{"formula": "α-cristobalite SiO2(101) with OSiMe3 and OH coverages of 2.4 and 2.4 nm⁻²", "case": "C atom (in a molecule with no bond to the surface; bonded to 2 H, N and C) of intact adsorbed BuNH2, adsorbed at an areal density of 0.61/nm²", "xc": "r²SCAN ΔSCF on r²SCAN+rVV10 geometries", "remark": "not checked against measurements; one of several forms of this termination", "core-level C 1s binding-energy shift (relative to C bonded to 2 H, N and C in gaseous BuNH2) [eV]": -0.74, "initial-state part of the C 1s shift (relative to C bonded to 2 H, N and C in gaseous BuNH2) [eV]": 0.25, "final-state (screening) part of the C 1s shift (relative to C bonded to 2 H, N and C in gaseous BuNH2) [eV]": -0.99}
{"formula": "(-111)-oriented monoclinic HfO2 after surface hydroxylation (2.3 × 10¹⁴ terminal and 2.3 × 10¹⁴ bridging OH groups/cm²)", "case": "C atom (in C9H16HfN2; bonded to 2 H, N and Hf) of the adsorbed product of the step O-Hf(C5H5)(NMe2)2* + O → O-Hf(C5H5)(NMe2)(NMeCH2)* + OH (earlier: HfCp(NMe2)3 binds at O-H and loses NMe2 as HNMe2), adsorbed at an areal density of 0.76/nm²", "xc": "PBEsol ΔSCF on r²SCAN+rVV10 geometries", "remark": "not checked against measurements; the product may have lower forms", "core-level C 1s binding-energy shift (relative to C bonded to 3 H and N in gaseous HfCp(NMe2)3) [eV]": -1.24}